- tetragonal InGaP2(100) [zincblende (110)] on tetragonal Sr4P2O(001): r2SCAN+rVV10 work of separation 0.819 J/m², shortest distance across 2.59 Å, interface dipole 1.51 eV
- rhombohedral Bi2Te3(0001) on monoclinic AlNbO4(20-1): r2SCAN+rVV10 work of separation 0.252 J/m², shortest distance across 3.07 Å, interface dipole -0.502 eV
- C2/m In2Ge2O7(110) on R-3 MgPdF6(11-20), fit 2: r2SCAN+rVV10 work of separation 0.771 J/m², shortest distance across 1.98 Å, interface dipole -0.0752 eV
- Fm-3m Al(110) on P4/nmm LaCuOSe(102), fit 3: r2SCAN+rVV10 (remark: this method failed a lab check: work of separation) work of separation 1.20 J/m²
- Pm-3m LuMg(100) on Pnma LaBO3(100), fit 2: r2SCAN+rVV10 (remark: this method failed a lab check: work of separation) work of separation 1.79 J/m²
- orthorhombic MoO3(100) on monoclinic Bi2In4S9(001): r2SCAN+rVV10 work of separation 0.300 J/m², shortest distance across 2.42 Å, interface dipole 0.410 eV
- cubic Si(100) on chalcopyrite AgInTe2(110), coincidence cell 2: r2SCAN+rVV10 work of separation 1.20 J/m², shortest distance across 2.39 Å, interface dipole 0.283 eV
- P63/mmc C(0001) on P6/mmm HfB2(10-11): r2SCAN+rVV10 work of separation 0.456 J/m², shortest distance across 3.13 Å, contact potential 0.0226 eV